Computed values

| formula | symmetry | system | method | remark | result | experiment |
|---|---|---|---|---|---|---|
| orthorhombic BaMg2SeS2 | Immm | -1.5% strain applied along the [001] axis | r2SCAN meta-GGA | - | εs 14.8 | - |
| inverse Heusler Mn2NiGa | F-43m | - | r2SCAN meta-GGA | - | magnetic moment 2.21 Bohr magnetons per atom | - |
| monoclinic ordered Sn0.25Ge0.5Si0.25O2 | C2/m | - | B3LYP | - | calculated band gap 3.93 eV | - |
| cubic AgMgBi intermetallic | F-43m | external pressure of 3 GPa | HSE06 hybrid DFT | - | N(E) within ~0.2 eV of EF 0.158 states/eV per atom; average electron speed at the Fermi level 8.767 10⁵ m/s | - |
| monoclinic ordered Mg2Ta0.5Nb0.5N3 | Cm | (100)-plane biaxial strain: +2.4%, cell clamped out of plane | r2SCAN meta-GGA | - | E(ε) − E(0) 12.62 meV/atom; direction-averaged in-plane stress σip (positive for tension) 6.124 GPa | - |
| tetragonal Ti3Ni intermetallic | P4/mmm | - | GGA-PBEsol | - | N(E) within ~0.2 eV of EF 1.078 states/eV per atom; average electron speed at the Fermi level 2.477 10⁵ m/s | - |
| monoclinic Ga2TeS4 | C2/m | - | HSE06+D3(BJ) | - | bulk modulus B 26 GPa | - |
| monoclinic Cu3Sn4 intermetallic | C2/m | [100]–[010] shear strain: +3.38% | DFT-LDA | - | N(E) within ~0.2 eV of EF 0.357 states/eV per atom; E(ε) − E(0) 2.631 meV/atom; shear stress component 1.254 GPa | - |
| Zr5Cd | Cmmm | - | r2SCAN meta-GGA | doubtful: the average over energy may be far from the value at the Fermi level itself, and can even change the other way | N(E) within ~0.2 eV of EF 1.081 states/eV per atom | - |
| monoclinic ordered WGe0.5Si1.5 | Cm | - | PBEsol+SOC | - | calculated band gap 0.00 eV | - |
| stannite Cu2CdSnS4 | I-42m | - | revPBE0 | - | calculated direct gap Eg,dir 1.916 eV | band gap = 1.4 eV (tetragonal) |
| orthorhombic Mo4SiCN2 | Pmm2 | - | optB88-vdW | - | N(E) within ~0.2 eV of EF 0.432 states/eV per atom | - |
| tetragonal Na2HgSiS4 | I-42m | - | GGA-PBEsol | without LO-TO splitting | highest phonon wavenumber at q = 0 (without LO–TO splitting) 525 cm^-1 | - |
| tetragonal lanthanum nitride La4N3 | I4/mmm | - | optB88-vdW | doubtful: it includes the strain energy of another functional's geometry | E_form -1.30 eV per atom | - |
| orthorhombic lead zinc tin telluride Pb3ZnSn2Te6 | Amm2 | - | DFT-LDA | doubtful: it includes the strain energy of another functional's geometry | E_form -0.23 eV per atom | - |
| orthorhombic Cs2CdSeS | Ima2 | - | SCAN+rVV10 | - | mean atomic volume 36.1 Å^3/atom | - |